isolated neutral Na–In atom pair, lowest electronic state located, positive if the negative end points away from In by scalar-relativistic r²SCAN -> dipole moment (0.5 Å apart) -0.36 D, dipole moment (0.6 Å apart) 0.36 D, dipole moment (0.7 Å apart) 0.25 D, dipole moment (0.8 Å apart) -0.05 D, dipole moment (0.9 Å apart) 1.26 D, dipole moment (1 Å apart) -3.34 D
hydroxylated monoclinic HfO$_2$ ($\bar{1}$11) facet with 2.3 terminal OH and 2.3 μ-OH groups per nm², surface O atom (bonded to 3 Hf, and to Si of the adsorbate; 1.1 Å below the adsorbate-free surface's top heavy atom) beside the adsorbed product of the step O-H* + SiCl4 → O-SiCl3* + HCl, at a coverage of 0.76/nm² by r²SCAN on r²SCAN+rVV10 geometries (remark: the product may have lower forms) -> Bader charge of O (ground state) -1.49 e, Bader charge of O (with the core hole, counting its charge) -0.90 e
a 4-layer stack of WS2 in AbA BcB CbC BaB stacking, sites lettered from the bottom, anions in capitals by r²SCAN+rVV10 (remark: not checked against measurements) -> share of the conduction band minimum on layer 1 from the bottom 19 %, share of the conduction band minimum on layer 2 from the bottom 38 %, share of the conduction band minimum on layer 3 from the bottom 34 %, share of the conduction band minimum on layer 4 from the bottom 8 %
gas-phase abstraction MoH2Cp2 + O → MoHCp2 + OH by PW6B95-D3(BJ)//ωB97X-D3(BJ) (remark: the same calculation in ωB97M-V missed its lab check on activation energies) -> activation enthalpy at 298 K (from separated reactants, triplet path) -124.5 kJ/mol
amorphous In-Ga-Zn oxide (In:Ga:Zn = 1:3:2), In atom (bonded to 6 O; 3.88 Å from the defect) at an O vacancy holding one H (charge +1; as H on metal; the missing O was bonded to 1 Ga and 3 Zn; nearest metals Ga at 1.7 Å, Zn at 2.1 Å, Zn at 2.1 Å, Zn at 2.3 Å and Ga at 3.0 Å) by r2SCAN (remark: not checked against measurements; a learned potential made the glass; without the cell's charged background, about 0.2 eV higher per unit of positive charge; with the core hole its sign may differ) -> initial-state In 1s binding-energy shift (relative to its element's mean in the defect-free film) -0.13 eV, initial-state In 1s binding-energy shift (relative to the same atom without the defect) 0.18 eV
isolated neutral Fe–Kr atom pair, spin treatment: unrestricted, state: lowest found by scalar-relativistic r²SCAN -> net number of unpaired spins (2 Å apart) 4, net number of unpaired spins (2.2 Å apart) 4, net number of unpaired spins (2.4 Å apart) 4, net number of unpaired spins (2.6 Å apart) 4, net number of unpaired spins (2.8 Å apart) 4, net number of unpaired spins (3 Å apart) 4
transfer of N(CH$_3$)$_2$ from adsorbed Al(N(CH$_3$)$_2$)Cl to the Al-terminated Al$_3$Ti(110) surface leaving adsorbed AlCl by harmonic transition-state theory on r²SCAN+rVV10//rev-vdW-DF2 (remark: the same calculation in rev-vdW-DF2 missed its lab check on barriers) -> log10 of the forward rate constant in s⁻¹ (200 °C) 2.5, log10 of the forward rate constant in s⁻¹ (300 °C) 4.4, log10 of the forward rate constant in s⁻¹ (400 °C) 5.8, log10 of the backward rate constant in s⁻¹ (300 °C, per site at unit coverages) 8.1
Mo interstitial in a-GeSe$_2$, averaged over the lowest-energy site in each cell by PBEsol on r²SCAN geometries (remark: not checked against measurements; a learned potential made the glass; the guest binds to a flaw of the glass in some cells) -> transition level above valence band (+1/0) 0.09 eV
SiGe (No. 216), lattice Si atom given an initial recoil energy, PKA bonded to 4 Ge, 144-atom supercell, 0 K, recoil along [-1 1 0.2], 43° from the direction to a bonded neighbor, impact parameter 0.5 Å relative to the Si atom 3.9 Å ahead by r²SCAN molecular dynamics -> greatest kinetic energy of any other atom (after a recoil of 6.91 eV) 2.0 eV, greatest kinetic energy of any other atom (after a recoil of 8.29 eV) 2.2 eV, greatest kinetic energy of any other atom (after a recoil of 9.95 eV) 2.4 eV, greatest kinetic energy of any other atom (after a recoil of 10.9 eV) 2.5 eV, greatest kinetic energy of any other atom (after a recoil of 11.9 eV) 1.2 eV
Ni$_5$Al$_3$ (No. 65), at the r2SCAN equilibrium geometry, lattice constants ordered c < a < b by LAK + Boltzmann transport with a constant mean free path (remark: the same calculation in r2SCAN missed its lab check) -> ordinary weak-field Hall coefficient at 295 K (negative if electron-like) (field along a) -2.99 ×10⁻¹⁰ m³/C, ordinary weak-field Hall coefficient at 295 K (negative if electron-like) (field along b) -3.72 ×10⁻¹⁰ m³/C, ordinary weak-field Hall coefficient at 295 K (negative if electron-like) (field along c) -2.18 ×10⁻¹⁰ m³/C, ordinary weak-field Hall coefficient at 295 K (negative if electron-like) (averaged over directions) -2.96 ×10⁻¹⁰ m³/C
α-PbO2-type TiO2 with 4 Ga for Ti and 2 O vacancies in 8 formula units, most stable ordering identified (P$\bar{1}$), optimized at zero stress by r²SCAN+rVV10 (remark: not checked against measurements; the α-PbO2-type cell is probably only metastable; the α-PbO2-type cell is partly reconstructed; the α-PbO2-type cell's phonons weren't tested) -> mean bond length of Ga 1.906 Å, effective coordination number of Ga 4.6, mean bond length of Ti 1.946 Å, effective coordination number of Ti 5.7
diamond cubic Si (Fd-3m), interstitial C next to interstitial F, charge 0, spin 1/2, about Cs symmetry, nucleus: Si with 1 C at 1.85 Å and 3 Si at 2.34 to 2.46 Å, 1.85 Å from the atom with the most spin by DD-PBE0 on HSE06 geometries (remark: sensitive to the k-mesh) -> net spin on the atom (in its Voronoi cell) 0.014 electrons
reaction CpH* → (Cp)* + H* on Rh(111) precovered with 7.9 CO per nm², in-plane cell area 1.01 nm² by optB88-vdW//rev-vdW-DF2 (remark: the same calculation in rev-vdW-DF2 missed its lab check on clean surfaces' barriers; any barrier to entering the layer is left out) -> energy of the transition state relative to the gas-phase reactant -1.48 eV
B_Ti in TiSi$_2$(111) (C54 phase, Si-terminated, site depth 1.8 Å), off-site relaxation of B, indices for a cell with a < b < c by r²SCAN+rVV10 on rescaled rev-vdW-DF2 geometries (remark: the same calculation in rev-vdW-DF2 missed its lab check on pure metals; the clean surface is partly reconstructed; a host atom moved far off its site; metastable, as the impurity lies lower away from the site; reference state: metastable, as the impurity lies lower away from the site) -> segregation energy (from the like site 4.7 Å deep, negative if this site is favored) -0.77 eV
amorphous phase of W$_{48}$Si$_{12}$N$_{40}$, melt-quench model by PBEsol (remark: a learned potential made the glass) -> density 12.9 g/cm³
Ga$_2$O$_3$ in the amorphous phase, O atom (bonded to 3 Ga; 1.80 Å from the defect) at interstitial H (charge -1; as a hydroxyl; nearest metals Ga at 2.4 Å, Ga at 2.6 Å, Ga at 2.7 Å, Ga at 2.8 Å and Ga at 2.9 Å) by r2SCAN (remark: not checked against measurements; a learned potential made the glass; metals trap two of the electrons, and in HSE06 such forms are almost never as stable as charge +1; includes a lasting rearrangement of the glass; without the cell's charged background, about 0.2 eV higher per unit of positive charge; with the core hole its sign may differ) -> initial-state O 1s binding-energy shift (relative to its element's mean in the defect-free film) 0.01 eV, initial-state O 1s binding-energy shift (relative to the same atom without the defect) 0.20 eV
rhombohedral aluminum trifluoride, interstitial O atom by HSE06 (remark: a lower state may be missing; this method missed its lab check on levels) -> zero phonon line (hole capture at charge -1) 6.24 eV, relaxation energy (hole capture at charge -1) 3.58 eV, mean phonon energy (hole capture at charge -1) 60 meV, lower bound on the Huang Rhys factor (hole capture at charge -1) 59.3, classical barrier to nonradiative capture (hole capture at charge -1) 0.49 eV, emission peak if radiative (hole capture at charge -1) 2.65 eV
amorphous InGaZnO4, Zn atom (bonded to 4 O; 2.56 Å from the defect) at interstitial H (charge -1; as H on metal; nearest metals Zn at 1.7 Å, In at 1.9 Å, Zn at 2.6 Å, Zn at 3.4 Å and Ga at 3.4 Å) by LAK on r²SCAN geometries (remark: such values missed their lab check; a learned potential made the glass; usually not the lowest form at this charge) -> quadrupole coupling C_Q of ⁶⁷Zn -19.8 MHz
Si$_3$N$_4$ glass, one He atom, at rest in the lowest-energy site of one cell, centered 2.38 Å from the nearest atom of the pristine glass, shortest contact He–N 2.43 Å by r²SCAN+rVV10 (remark: a learned potential made the glass) -> harmonic wavenumber of the guest with the glass held still (highest mode) 460 cm-1, harmonic wavenumber of the guest with the glass held still (2nd highest mode) 310 cm-1, harmonic wavenumber of the guest with the glass held still (3rd highest mode) 220 cm-1
gaseous Si(CF3)2, name: bis(trifluoromethyl)silicon by B2GP-PLYP-D3(BJ)//ωB97X-D3(BJ) -> adiabatic electron affinity 2.37 eV
freestanding (110)-oriented film of rocksalt AlN (Fm-3m, 9 cation layers thick), unpassivated by r²SCAN on r²SCAN+rVV10 geometries (remark: not checked against measurements) -> surface energy (mean of both faces) 3.6 J/m², energy relative to the bulk wurtzite (P63mc) phase 896.9 meV per cation, energy of the crystal that it was cut from relative to the bulk wurtzite (P63mc) phase 331.0 meV per cation, magnitude of the difference between its faces' vacuum levels 0.02 eV
perovskite CaTiO3 with 4 La for Ca and 4 Ga for Ti in 8 formula units, one quasi-random cell, stress-free, space group P1, pseudocubic axes a ≤ b ≤ c, single domain at 0 K and fixed strain by LDA (remark: the same calculation in r2SCAN+rVV10 missed its lab check; the perovskite cell's tilts and polarity may come from its cation order; r2SCAN+rVV10 overestimates undoped CaTiO3's permittivity) -> lowest principal static permittivity 38.5, middle principal static permittivity 52.7, highest principal static permittivity 65.3
the gas-phase reaction GaH3 + H2S → GaH2(SH) + H2 by CCSD(T)//PBE0-D3(BJ) (remark: not checked against measurements; the barrier from the reactants' complex may be much higher) -> activation enthalpy at 298 K (one step, from separated reactants) 35.9 kJ/mol
gallium zinc oxide (amorphous, 5 Ga per 1 Zn), O atom (bonded to 3 Ga; 2.66 Å from the defect) at an O vacancy holding two H (charge 0; as two H on metals; the missing O was bonded to 3 Ga; nearest metals Ga at 1.6 Å, Ga at 2.0 Å, Ga at 2.1 Å, Ga at 3.5 Å and Ga at 3.5 Å) by HSE06 on r²SCAN geometries (remark: such values missed their lab check; a learned potential made the glass) -> quadrupole coupling C_Q of ¹⁷O 4.45 MHz
amorphous In-Ga-Zn oxide (In:Ga:Zn = 5:1:3), O atom (bonded to 3 In; 3.38 Å from the defect) at an O vacancy (charge +2; the missing O was bonded to 3 In; nearest metals In at 2.3 Å, In at 2.6 Å, In at 2.6 Å, Zn at 2.9 Å and In at 2.9 Å) by LAK on r²SCAN geometries (remark: such values missed their lab check; a learned potential made the glass) -> quadrupole coupling C_Q of ¹⁷O 3.45 MHz
4H-silicon carbide, Zn on the Si site, 4H polytype, Si(h) site, q = -2, no phonon-carrier scattering, defect concentration 1×10²⁰ cm⁻³, directionally averaged by r²SCAN + T-matrix and Boltzmann transport (remark: this method missed its lab check on dopants that give free carriers; the defect's scattering is probably a little low) -> reduction of the lattice thermal conductivity at 300 K 53 %, added thermal resistivity at 300 K 2.6 m K/kW
W (110), bare, reaction MoCl5 → MoCl4* + Cl* at a full inhibitor layer of trimethoxy(propyl)silane (bound by Si(nPr)(OMe)3 → SiC5H13O2* + CH2O* + ½ H2; 2.0 per nm²), at a gas pressure of 10 Pa, in a 1.48 nm² simulation cell by transition-state theory on rev-vdW-DF2//r²SCAN+rVV10 (remark: not checked against measurements; an unconfirmed saddle; the product can fall back, so it assumes a further step that takes 1 s; the reference layer relaxed to a lower form; with estimated vibrations) -> log10 of the net rate per site in s⁻¹, ignoring competing reactions (250 °C) -4.2, log10 of the net rate per site in s⁻¹, ignoring competing reactions (400 °C) -3.1, log10 of the net rate per site in s⁻¹, ignoring competing reactions (550 °C) -3.0
tungsten disilicide (No. 139), vacancy-mediated migration of Au, W-site substitutional–vacancy pair, vacancy also on the W site by r2SCAN (remark: not checked against measurements; may not be converged with the cell's size) -> solute-vacancy binding energy (positive if they attract) 0.45 eV
rhodium silicide (No. 62), Si vacancy by RPBE + transition-state theory with r²SCAN vibrations (remark: the same calculation in r2SCAN missed its lab check on diffusion in compounds) -> log10 of the defect's own diffusion coefficient in cm²/s at 300 °C (along c) -15.1
one Pd atom adsorbed on 4% biaxially tensile-strained free-standing pristine monolayer h-BN by rev-vdW-DF2 on r²SCAN+rVV10 geometries (remark: the same calculation in r2SCAN+rVV10 missed its lab check) -> binding energy (at its deepest site, against the free atom, positive if bound) 1.31 eV, energy relative to the free atom (at the transition state for passing through) 4.70 eV
Al$_3$O$_3$N glass, reaction Al-N + H2O → Al-OH + H-N of one molecule with one Al-N bond, at a representative 1.82 Å Al–N bond, with the attacked Al coordinated by 2 O and 2 N, and the leaving N by 4 Al at 106°, 115° and 127° to that bond by rev-vdW-DF2 on r²SCAN+rVV10 geometries (remark: barely checked against measurements; a learned potential made the glass; other bonds change too; probably about 0.2 eV too low, to judge by coupled cluster on molecules; the search is unsure in glasses with a metal; includes the molecule's move from another atom, where it may react more easily; the attacked bond doesn't fully break) -> activation barrier (from the molecule's lowest state beside the bond) 1.46 eV
Ni$_2$Al$_3$ (No. 164), antisite Al on the Ni sublattice by RPBE + defect scattering theory (remark: not checked against measurements) -> residual resistivity in the dilute limit (averaged over directions) 6.55 μΩ cm per at.%